tetragonal BaSiO2S (P4/mmm), P = 10 GPa by GGA-PBE → density of states at the Fermi level 0.086 states/eV per atom
trigonal NbHfN2 (P3m1) by r2SCAN meta-GGA → density of states at the Fermi level 0.697 states/eV per atom, mean Fermi speed 2.731 10⁵ m/s
NiSi2 (Fm-3m) by r2SCAN meta-GGA → density of states at the Fermi level 0.270 states/eV per atom, mean Fermi speed 6.674 10⁵ m/s
cubic NbHf3C4 (Pm-3m), P = 4 GPa by GGA-PBEsol (remark: doubtful) → density of states at the Fermi level 0.199 states/eV per atom
tetragonal PtPdGe2 (P4mm) by DFT-LDA → density of states at the Fermi level 0.161 states/eV per atom, mean Fermi speed 9.420 10⁵ m/s
hexagonal molybdenum mononitride (MoN) (P63/mmc), (0001) plane strained biaxially by +2% by rSCAN → density of states at the Fermi level 0.383 states/eV per atom
hexagonal NiPtSi (P63/mmc), P = 10 GPa by WC → density of states at the Fermi level 0.499 states/eV per atom
tetragonal Pt3FeCo4 (I4/mmm), (001) biaxial strain, ε∥ = +3%, ε⊥ = 0 by GGA-PBE → density of states at the Fermi level 1.272 states/eV per atom, maximum site-projected spin moment 3.050 μB, average of the two in-plane principal stresses (tension taken as positive) 11.76 GPa
layered TiLiO2, under uniaxial strain of +1.6% in the [1-100] direction by GGA-PBEsol → density of states at the Fermi level 0.398 states/eV per atom, mean Fermi speed 4.299 10⁵ m/s, energy relative to the unstrained structure 1.966 meV per atom, uniaxial stress (tension positive) 4.553 GPa
rock-salt titanium(III) nitride, under uniaxial strain of -2% in the [001] direction by GGA-PBEsol → density of states at the Fermi level 0.395 states/eV per atom, mean Fermi speed 7.432 10⁵ m/s, energy relative to the unstrained structure 7.867 meV per atom, uniaxial stress (tension positive) -13.86 GPa
hexagonal TlInCu2Co2 (P-6m2) by AM05 → density of states at the Fermi level 0.800 states/eV per atom, spin polarisation of the electronic states near the Fermi level -46.97 %, maximum site-projected spin moment 1.305 μB
tetragonal SnBaO2S (P4/mmm), P = 5 GPa by GGA-PBEsol → density of states at the Fermi level 0.089 states/eV per atom
Ga2PSb (P3m1) by r2SCAN meta-GGA → density of states at the Fermi level 0.015 states/eV per atom
tetragonal Sn2CdMgPbS5 (I4mm) by GGA-PBE → density of states at the Fermi level 0.012 states/eV per atom
hexagonal Mo3NbN4 (P-6m2) by PW91 → density of states at the Fermi level 0.327 states/eV per atom
hexagonal AuSn (P63mc), at the lattice parameters of SnGe by GGA-PBE (remark: doubtful) → density of states at the Fermi level 0.594 states/eV per atom, mean Fermi speed 6.905 10⁵ m/s